Computed values

At the DFT (r2SCAN) level, Cs2B12H12 (Fm-3) shows a shear modulus of elasticity of 5 GPa and a tensile modulus of 13 GPa.
At the DFT (r2SCAN) level, Ga2ZnP2S (Pmn2_1) shows a shear modulus of elasticity of 49 GPa and a tensile modulus of 123 GPa.
According to DFT (r2SCAN), MnBa2O3 (Pnma) has a shear modulus of elasticity of 34 GPa and a tensile modulus of 90 GPa.
At the r2SCAN+rVV10 level, Sr2TeSe (R-3m) shows a shear modulus of elasticity of 27 GPa and a tensile modulus of 66 GPa.
According to DFT (r2SCAN), GaNi3Mn2 (C2/m) has a shear modulus of elasticity of 71 GPa and a tensile modulus of 185 GPa.
At the DFT (r2SCAN) level, PbBaF6 (R-3) shows a shear modulus of elasticity of 24 GPa and a tensile modulus of 60 GPa.
At the DFT (r2SCAN) level, Li9WN5 (I-4) shows a shear modulus of elasticity of 58 GPa and a tensile modulus of 138 GPa.
According to DFT (r2SCAN), Ni3CoSi4 (R3) has a shear modulus of elasticity of 87 GPa and a tensile modulus of 229 GPa.
According to DFT (r2SCAN), Mg2CoNiIr2 (Ama2) has a shear modulus of elasticity of 68 GPa and a tensile modulus of 180 GPa.
At the DFT (r2SCAN) level, V2InNa3O8 (Pnnm) shows a shear modulus of elasticity of 41 GPa and a tensile modulus of 105 GPa.
At the r2SCAN+rVV10 level, ZnSrTe2 (Pnma) shows a shear modulus of elasticity of 19 GPa and a tensile modulus of 48 GPa.
At the r2SCAN+rVV10 level, Sn3Pb7Au3Pt7Hf4Sc3Th3 (R3m) shows a shear modulus of elasticity of 52 GPa and a tensile modulus of 135 GPa.